Calculated properties

Compound & Symmetry & Functional & Incompressibility [GPa] \\
\hline
Hg2MgTe4Zn & P-4m2, tetragonal & PET-OMat-S (machine-learned potential) & 35 \\